Crystal; Space group; Case; Theory; Result
YScZn2Ga2; P-3m1, No. 164; -; r2SCAN+SOC; D(E) averaged from about 0.2 eV below to about 0.2 eV above E_F 0.455 states/eV per atom
ordered Sn0.2Ge0.8; R3m, No. 160; under uniaxial strain of -0.8% in the [0001] direction; PBEsol; "D(E) averaged from about 0.2 eV below to about 0.2 eV above E_F 0.052 states/eV per atom; E_strained − E_unstrained 0.507 meV atom⁻¹; stress along the uniaxial loading direction (positive for tension) -0.895 GPa"
copper disulphide (CuS2); Pnnm, No. 58; -; HSE06; D(E) averaged from about 0.2 eV below to about 0.2 eV above E_F 0.341 states/eV per atom
W2Si; P-3m1, No. 164; in the W2Al lattice; LDA; "D(E) averaged from about 0.2 eV below to about 0.2 eV above E_F 0.654 states/eV per atom; ⟨v_F⟩ 6.287 10⁵ m/s"
GaAl2P3; Immm, No. 71; -; PBEsol; "D(E) averaged from about 0.2 eV below to about 0.2 eV above E_F 0.426 states/eV per atom; Voigt–Reuss–Hill shear modulus 38.45 GPa; Hill-averaged Young's modulus 102.7 GPa; VRH Poisson's ratio 0.336; longitudinal sound speed in the polycrystalline material 6.485 km s⁻¹; transverse sound velocity v_t of the polycrystalline aggregate 3.222 km s⁻¹"
Hf2PdSi2; Immm, No. 71; -; HSE06; "D(E) averaged from about 0.2 eV below to about 0.2 eV above E_F 0.401 states/eV per atom; Voigt–Reuss–Hill shear modulus 102.6 GPa; Hill-averaged Young's modulus 256.4 GPa; VRH Poisson's ratio 0.249; longitudinal sound speed in the polycrystalline material 5.426 km s⁻¹; transverse sound velocity v_t of the polycrystalline aggregate 3.135 km s⁻¹"
HfTi2Cr; Immm, No. 71; -; LAK; "D(E) averaged from about 0.2 eV below to about 0.2 eV above E_F 1.028 states/eV per atom; ⟨v_F⟩ 2.783 10⁵ m/s"
1T-NbSe2; P-3m1; +3.6% shear strain between [11-20] and [0001]; BEEF-vdW; "D(E) averaged from about 0.2 eV below to about 0.2 eV above E_F 0.641 states/eV per atom; ⟨v_F⟩ 4.258 10⁵ m/s; E_strained − E_unstrained 0.582 meV atom⁻¹; shear stress component 0.215 GPa"
Cu4Sn; I4/m, No. 87; +0.8% (001) biaxial strain; mBEEF; "D(E) averaged from about 0.2 eV below to about 0.2 eV above E_F 0.242 states/eV per atom; E_strained − E_unstrained -0.031 meV atom⁻¹; average in-plane normal stress (+ tensile, − compressive) 0.324 GPa"
YAu3B2; P6/mmm, No. 191; -; r²SCAN; "D(E) averaged from about 0.2 eV below to about 0.2 eV above E_F 0.517 states/eV per atom; free-carrier plasma energy averaged over all directions 5.821 eV; Drude ħω_p (ab-plane component) 5.169 eV; Drude plasma frequency for light polarized along c 6.944 eV; ⟨ρλ⟩ (orientational average) 9.543 10⁻¹⁶ Ω m²; product of resistivity and electron mean free path in the ab plane 11.69 10⁻¹⁶ Ω m²"
Hf3WCN3; Amm2, No. 38; -; PBEsol; D(E) averaged from about 0.2 eV below to about 0.2 eV above E_F 0.324 states/eV per atom
Ca2Ga2In; Immm, No. 71; -; HSE06; D(E) averaged from about 0.2 eV below to about 0.2 eV above E_F 0.504 states/eV per atom
Ni2In-type dimagnesium stannide; -; -; r2SCAN+rVV10; D(E) averaged from about 0.2 eV below to about 0.2 eV above E_F 0.378 states/eV per atom
CaCoMnGe2; I-4m2, No. 119; -; mBEEF; "D(E) averaged from about 0.2 eV below to about 0.2 eV above E_F 0.691 states/eV per atom; spin polarization near E_F -24.18 %"
AgInSn2; P4/mmm, No. 123; +2.25% shear, axes [100] and [001]; r2SCAN+SOC; "D(E) averaged from about 0.2 eV below to about 0.2 eV above E_F 0.395 states/eV per atom; ⟨v_F⟩ 9.538 10⁵ m/s; E_strained − E_unstrained -0.097 meV atom⁻¹; shear stress component 0.017 GPa"
Ti2Zn3Ga; Pmm2, No. 25; in the Zr2Zn3Ga lattice; r2SCAN+SOC; D(E) averaged from about 0.2 eV below to about 0.2 eV above E_F 0.649 states/eV per atom